Computed values

| crystal | symmetry | system | experiment | functional | remark | result |
|---|---|---|---|---|---|---|
| inverse Heusler Mn2RuSn | F-43m | - | - | PBEsol | doubtful | volume 14 Å³/atom |
| SrLuAgSe3 | C2/m | - | - | r2SCAN | - | mean electron mass 0.40 m_e |
| Ti3AlC | Pm-3m | - | - | HSE06 | without LO-TO splitting | top optical phonon 719 cm-1 |
| Sc2SeO | R-3m | - | - | HSE06 | - | shear modulus (Hill average) 83.86 GPa; Young's modulus (Hill average) 204.9 GPa; elastic constant C11 234.5 GPa; elastic constant C12 66.10 GPa; elastic constant C13 67.59 GPa; elastic constant C33 233.6 GPa |
| rhombohedral Na2SiSeO6 | #146 | +2.25% biaxial strain in the (11-20) plane, other dimensions held | - | r2SCAN | - | mean distance to the nearest neighbour 1.894 Å; shortest distance from Si to its first shell of neighbours 1.785 Å; longest distance from Si to its first shell of neighbours 1.826 Å |
| rhombohedral Mg3N2 (magnesium nitride) | #167 | - | Mg3N2 (Ia-3): formation enthalpy -461.2 kJ/mol (298 K) | PBEsol | - | energy of formation -0.8 eV/atom |
| monoclinic RbPBr6 | #12 | +3% biaxial strain in the (001) plane | - | r2SCAN | without LO-TO splitting | top optical phonon 342 cm-1 |
| tetragonal PdRh2Si2 | #127 | - | - | r2SCAN+rVV10 | - | volume 13 Å³/atom |
| monoclinic ThSe2Cl2 | #12 | - | - | r2SCAN | - | calculated band gap 1.3 eV |
| Ru (ruthenium) | - | - | - | TPSS | - | density of states within about 0.2 eV of the Fermi level 0.804 states/eV per atom; mean Fermi velocity 6.511 10⁵ m/s |
| monoclinic AlInS2 | #5 | - | - | LDA | - | energy of formation -0.8 eV/atom |
| Ba2LaBiO6 | C2/m | -4.5% uniaxial strain along [010], other dimensions held | unstrained Ba2LaBiO6 (monoclinic double perovskite, C2/m): optical gap 1.77 eV (powder, diffuse reflectance) | HSE06 | - | calculated smallest direct gap 4.149 eV; energy relative to the unstrained cell 21.27 meV/atom; uniaxial stress, positive in tension -9.322 GPa |
| TiPtCu4 | F-43m | +3% shear strain between [110] and [001] | - | r2SCAN | - | lowest optical phonon at the zone centre (negative if imaginary) 73.64 cm⁻¹ |
| Ga2AlP2As | Imm2 | +1% biaxial strain in the (010) plane | - | PET-OMAD-S (machine-learned potential) | - | mean lattice thermal conductivity at 300 K 30.84 W/(m K); mean lattice thermal conductivity at 300 K with a single isotope of each element 31.46 W/(m K) |
| rhombohedral BiZnBaBr | #166 | - | - | r2SCAN | - | density 5.851 g/cm³; mean distance to the nearest neighbour 3.014 Å; lattice constant a 4.800 Å; lattice constant c 41.95 Å; mean distance from the Zn site to its 4 nearest neighbours 2.854 Å |
| tetragonal Li3SbS4 (lithium thioantimonate) | #121 | - | - | r2SCAN | - | lowest optical phonon at the zone centre (negative if imaginary) 107.6 cm⁻¹; mean electronic relative permittivity 4.207; long-wavelength refractive index (mean over directions) 2.051 |